Computed values

Crystal  Symmetry  System  Method  Result
PdAgRb₂Cl₅  No. 123  -  r2SCAN meta-GGA  formation energy -1.4 eV/atom
Cs₃RbO₄  No. 5  -  r²SCAN+rVV10  volume 25 Å³/atom
Tl2P2S6  Immm  -  r²SCAN+rVV10  net magnetic moment 0.0 μB/atom
rubidium tantalate  No. 221  -  a calculation of effective masses (r²SCAN on HSE06's structure, without spin-orbit coupling)  mean hole mass 2.09 mₑ; density-of-states mass of the electrons 1.76 mₑ; electron mass in the lightest direction 0.46 mₑ; electron mass in the heaviest direction 0.46 mₑ; electrons' distance to the next band at their edge 0.00 eV; density-of-states mass of the holes 7.65 mₑ
PbGaCl3  R3c  -  optB86b-vdW  formation energy -1.1 eV/atom
VLi₃S₄  No. 215  -  r²SCAN+rVV10  volume 25 Å³/atom
BiYPbSe₄  No. 10  -  r²SCAN+rVV10  calculated band gap 0.6 eV
ScYCl₃  No. 12  gap: HSE06, wavelength: 1550, thickness: 500  an independent-particle absorption spectrum (r²SCAN+rVV10, shifted to HSE06's gap)  calculated height of the onset of absorption above the band gap 0.02 eV; spread of the onset of absorption between polarisations 0.05 eV
Li5Al3Si2P2  P-4m2  temperature: 300, carriers: holes, doping: 19  r²SCAN's bands with HSE06's correction to the gap (without spin-orbit coupling)  calculated band gap of the bands used 0.95 eV
Fe₄VMgSi₂  No. 123  -  r2SCAN meta-GGA  bulk modulus 229 GPa
CdKAs  No. 129  -  r²SCAN+rVV10  formation energy -0.6 eV/atom
B2 lithium chloride  -  -  r²SCAN+rVV10  lowest optical vibration at Γ -139 cm⁻¹; highest vibration at Γ, with the longitudinal shift 342 cm⁻¹
vanadium dioxyfluoride  No. 9  -  HSE06 hybrid DFT  calculated band gap 3.5 eV
Mo₂TbLiO₈  No. 5  -  r2SCAN meta-GGA  bulk modulus 74 GPa
AuRaH₂  No. 127  -  isotropic Eliashberg theory in PBEsol  superconducting temperature by isotropic Eliashberg theory 3.0 K
Pt₃Rb₂Se₄  No. 69  temperature: 300  Boltzmann equation in PET-MAD, on a structure that the potential relaxed and DFT didn't  share of the lattice thermal conductivity that is tunnelling between modes at 300 K by the Boltzmann equation in a learned potential 11 %; share of the heat-carrying phonons' scattering that is by four-phonon collisions at 300 K by the Boltzmann equation in a learned potential 21 %; free path beyond which half of the heat is carried at 300 K by the Boltzmann equation in a learned potential 7.7 nm
Bi₂Ti  No. 70  -  r2SCAN meta-GGA  density 10.61 g/cm³; energy above competing phases 2 meV/atom; cohesive energy 3.24 eV/atom; states at Fermi level 0.40 per eV per atom
PbGe4Se5  R3m  -  r²SCAN+rVV10  volume 24 Å³/atom
NaCa₄B₃O₉  No. 40  -  HSE06 hybrid DFT  calculated band gap 5.9 eV
ZnSrGe₂O₆  No. 8  -  HSE06 hybrid DFT  formation energy -2.0 eV/atom
MgPbAgF₅  No. 2  -  r2SCAN meta-GGA  formation energy -2.7 eV/atom
SO₄Br₂  No. 43  -  r²SCAN+rVV10  field gradient Vzz at Br 147.83 10²¹ V/m²; asymmetry η of the gradient at Br 0.03; quadrupole resonance frequency of ⁷⁹Br 551.8 MHz; quadrupole coupling of ⁷⁹Br 1103.5 MHz
PdCoAs  No. 129  -  r2SCAN meta-GGA  volume 14 Å³/atom
Mo3Al8  C2/m  -  r2SCAN meta-GGA  volume 15 Å³/atom
PbBiPo  P4/nmm  -  r2SCAN meta-GGA  formation energy -0.1 eV/atom
Ir₃Y₄Cl₂  No. 139  -  r²SCAN+rVV10  volume 21 Å³/atom
scandium aluminate  No. 160  temperature: 300  Boltzmann equation in PET-MAD, on a structure that the potential relaxed and DFT didn't  share of the lattice thermal conductivity that is tunnelling between modes at 300 K by the Boltzmann equation in a learned potential 2 %; share of the heat-carrying phonons' scattering that is by four-phonon collisions at 300 K by the Boltzmann equation in a learned potential 5 %; free path beyond which half of the heat is carried at 300 K by the Boltzmann equation in a learned potential 59.3 nm
InCuSi₂As₄  No. 82  -  r²SCAN+rVV10  lowest optical vibration at Γ 69 cm⁻¹; highest vibration at Γ, with the longitudinal shift 407 cm⁻¹
BiNbS2  P63/mmc  -  DFT (PBEsol)  volume 21 Å³/atom
Al₄YB  No. 191  wavelength: 250, thickness: 10  PBE, for the best-conducting or the mean polarisation  energy of the lowest plasmon for the best-conducting or the mean polarisation 15.10 eV
lead monoxide  No. 129  -  r2SCAN meta-GGA  hole mass in the heaviest direction 3.603 mₑ; holes' distance to the next band at their edge 1.76 eV
Hf₂NaN₃  No. 63  -  r2SCAN meta-GGA  holes' distance to the next band at their edge 0.19 eV